DFT results

According to r2SCAN+rVV10, an O atom (in CH2O; bonded to C, and to Si of the surface) of reacted HCHO (inserted into a surface Si-Si bond) on Si(100)-(2×1), with one Cl on each dimer atom (coverage 0.85 per nm²) (remark: other products may be lower) has a d(O–C) of 1.43 Å, an O–Si bond length to the surface of 1.64 Å and a Δz above the uppermost heavy atom of the adsorbate-free surface of -1.1 Å.
According to r2SCAN+rVV10, an O atom (bonded to C, and to Hf of the surface; accepting an H bond from O) of intact adsorbed hexafluoroacetylacetone (enol) on amino-functionalized (001) facet of monoclinic-phase HfO2, carrying 3.8 NH2 bridges and 3.8 OH bridges per nm² (adsorbed at a surface density of 0.95 × 10¹⁴ per cm²) (remark: the surface is metastable, as it has a lower form; at best metastable, as a reacted form is lower; a bond of the surface opens) has a d(O–C) of 1.38 Å, an O–Hf bond length to the surface of 2.16 Å, a H···acceptor distance of the hydrogen bond accepted from O of 1.67 Å and a Δz above the uppermost heavy atom of the adsorbate-free surface of 0.8 Å.